Computed values

* monoclinic Ca3WO6(10-1) grown on cubic InSb(110): r²SCAN+rVV10 work of separation 0.68 J/m², shortest distance across 2.03 Å, interface dipole -0.73 eV
* V3Si on Si(111), with segregated P: r²SCAN with HSE06 band edges (remark: this method failed its lab check) electron barrier 0.58 eV, hole barrier 0.54 eV
* hexagonal AlTi4N3(0001) grown on tetragonal PtS(110): r²SCAN+rVV10 (remark: this method failed a lab check: work of separation) work of separation 3.70 J/m²
* Zn3Mo on amorphous HfO2: r²SCAN with HSE06 band edges (remark: a learned potential made the glass; doubtful) hole barrier 4.081 eV
* TaN(10-10) [P-6m2] grown on tetragonal CuBS2(110): r²SCAN+rVV10 shortest distance across 1.48 Å, interface dipole 0.20 eV
* hexagonal Ti(0001) grown on cubic NdZn(111): r²SCAN+rVV10 work of separation 2.84 J/m², shortest distance across 2.71 Å, contact potential 0.90 eV
* CoAl(110) on CaZrO3(001) (orthorhombic perovskite structure): r²SCAN+rVV10 spacing 1.49 Å
* tetragonal CuPN2(101) covered by tetragonal SnO(001): r²SCAN+rVV10 with HSE06 band edges valence offset (film less substrate) 1.66 eV, conduction offset (film less substrate) -1.39 eV
* ZrSe2 monolayer/Al(111): r²SCAN+rVV10 with HSE06 band edges (remark: this method failed a lab check: a barrier's change between two contacts, against spectra) electron barrier 0.24 eV, hole barrier 0.803 eV
* tetragonal IrO2(100) grown on orthorhombic Ag2GeO3(011): r²SCAN+rVV10 shortest distance across 1.99 Å, interface dipole 1.06 eV
* tetragonal WSi2(101)/orthorhombic YF3(010) interface: r²SCAN+rVV10 with HSE06 band edges (remark: this method failed a lab check: a barrier's change between two metals on one substrate) electron barrier 4.15 eV, hole barrier 6.16 eV
* interface of Zn0.625Mg0.375S0.875Se0.125 with ZnSe, coherently strained to (001)-oriented ZnSe: HSE06 + SOC electron barrier from the first layer into the second -0.252 eV, hole barrier from the first layer into the second -0.720 eV, calculated first layer's gap 3.295 eV, calculated second layer's gap 2.323 eV
* cubic ScNiBi(110) covered by cubic Cs2SnCl6(110): r²SCAN+rVV10 with HSE06 band edges valence offset (film less substrate) -3.27 eV, conduction offset (film less substrate) 0.44 eV
* hexagonal Pt2Ge(10-10)/monoclinic MgGeO3(110) interface: r²SCAN+rVV10 with HSE06 band edges (remark: this method failed a lab check: a barrier's change between two metals on one substrate) electron barrier 0.85 eV, hole barrier 3.74 eV
* Fm-3m HfC(100) on P4/nmm WO3(001): r²SCAN+rVV10 shortest distance across 2.13 Å, interface dipole -2.30 eV
* monoclinic ScNbO4(110) grown on orthorhombic BaZnF4(010): r²SCAN+rVV10 work of separation 0.67 J/m², shortest distance across 2.15 Å, interface dipole 0.87 eV
* cubic Ge(110) grown on cubic Ca3BiN(110): r²SCAN+rVV10 work of separation 1.31 J/m², shortest distance across 1.92 Å, interface dipole 3.04 eV
* Pm-3m YMg(111) on P63/mmc GaS(0001): r²SCAN+rVV10 with HSE06 band edges (remark: this method failed a lab check: a barrier's change between two metals on one substrate) electron barrier 1.18 eV, hole barrier 1.09 eV
* tetragonal TiAl(101) grown on hexagonal Hf(0001): r²SCAN+rVV10 work of separation 3.82 J/m², shortest distance across 2.75 Å, contact potential -0.20 eV
* film of PtZn on 4H-SiC(0001): r²SCAN with HSE06 band edges (remark: this method failed its lab check) electron barrier 1.81 eV, hole barrier 1.33 eV
* Pnma Sr3SiO(100) on Fd-3m Ge(110): r²SCAN+rVV10 work of separation 1.79 J/m², shortest distance across 2.30 Å, interface dipole -2.57 eV
* hexagonal TaB2(10-12)/tetragonal CuAlS2(110) interface: r²SCAN+rVV10 with HSE06 band edges (remark: this method failed a lab check: a barrier's change between two metals on one substrate) electron barrier 1.46 eV, hole barrier 1.68 eV
* orthorhombic Sr2Ta2O7(010) grown on monoclinic As2Te3(001): r²SCAN+rVV10 work of separation 0.34 J/m², shortest distance across 2.79 Å, interface dipole 0.35 eV
* orthorhombic Pd2B(110)/tetragonal AlGaAs2(100) [zincblende (110)] interface: r²SCAN+rVV10 with HSE06 band edges (remark: this method failed a lab check: a barrier's change between two metals on one substrate) electron barrier 0.97 eV, hole barrier 0.78 eV